Mo5Si3 in I4/mcm, off-stoichiometric, +0.2 at.% Si | RPBE + dilute-defect thermodynamics (remark: the same calculation in r2SCAN missed its lab check on diffusion in compounds) | effective activation energy for Mo interstitial-mediated diffusion in the basal plane at 300 °C (formation + migration): 6.98 eV | effective activation energy for Si interstitial-mediated diffusion in the basal plane at 300 °C (formation + migration): 4.87 eV